Calculated properties

crystal & system & functional & remark & result \\
\hline
SiMe4 adsorbed on Si0.5Ge0.5(100), with OH on each dimer's Si and H on its Ge, on alternate sides of the row & adsorbed without dissociation, 0.82/nm² & RPBE-D3//r2SCAN+rVV10 & not checked against measurements; one random arrangement of the alloy & Ead (negative values indicate attraction to the surface) -0.43 eV \\
Si2H6 on an isolated monolayer of WSe2 & adsorbed without dissociation, 0.66/nm² & r2SCAN+rVV10 & not checked against measurements & Ead (negative values indicate attraction to the surface) -0.28 eV \\
Ti(CH3)Cl3 adsorbed on Al-terminated Al3Ti(110) precovered with 7.1 CH3 per nm² & 1.4 nm² cell & r2SCAN+rVV10//rev-vdW-DF2 & the same calculation in rev-vdW-DF2 missed its lab check on clean surfaces; an adsorbed state may be short-lived; the layer has a lower arrangement that the search missed; the search may have missed a lower arrangement of the layer; the layer is metastable & adsorption energy, with more negative values meaning stronger binding -0.38 eV \\
SiH3N(CH3)2* on PF3-precovered Si-terminated t-MoSi2(112) (4.0 PF3 per nm²) & A = 1.24 nm² & RPBE//rev-vdW-DF2 & the same calculation in rev-vdW-DF2 missed its lab check on clean surfaces; the surface itself rearranges; the layer rearranges into a lower form than its reference; an adsorbed state may be short-lived; the layer has a lower arrangement that the search missed; the search may have missed a lower arrangement of the layer & adsorption energy, with more negative values meaning stronger binding 0.31 eV \\
CH3 on Al/Ni-terminated NiAl(110) with preadsorbed acac (2.4 nm⁻²) & 1.64 nm² cell, acac: acetylacetonate & RPBE//rev-vdW-DF2 & the same calculation in rev-vdW-DF2 missed its lab check on clean surfaces & adsorption energy, with more negative values meaning stronger binding -0.96 eV \\
NH2 adsorbed on fluorinated bixbyite In2O3(111) with 3.4 bridging F per nm² & adsorbed without dissociation, 0.56/nm² & rev-vdW-DF2//r2SCAN+rVV10 & not checked against measurements & Ead (negative values indicate attraction to the surface) -1.09 eV \\
Si2H6 adsorbed on bare β-Si3N4(0001) & coverage 0.67 per nm², intact & RPBE-D3//r2SCAN+rVV10 & not checked against measurements; the surface is metastable, as it has a lower form; at best metastable, as a reacted form is lower in r2SCAN+rVV10 & Ead (negative values indicate attraction to the surface) -1.01 eV \\
Co(acac)2 adsorbed on Co/Si-terminated CoSi(100) precovered with 3.8 I per nm² & 1.56 nm² cell, acac: acetylacetonate & optB88-vdW//rev-vdW-DF2 & the same calculation in rev-vdW-DF2 missed its lab check on clean surfaces; a pose with a barely broken bond is lower; an adsorbed state may be short-lived; the search may have missed a lower arrangement of the layer & adsorption energy, with more negative values meaning stronger binding -2.30 eV; weakening of adsorption relative to the clean surface (positive if weaker) 0.73 eV \\